Calculated properties

Crystal	Space group	Method	Mean atomic volume [Å^3/atom]
TaCo2B4	Immm	GGA-PBEsol	8.3
W7Co6	R-3m	MACE-MPA-0 (machine-learned potential)	13.2
Ca2CdPSb	Cmc2_1	SCAN+rVV10	26.5
Ga3AlSb4	Amm2	r²SCAN	29.0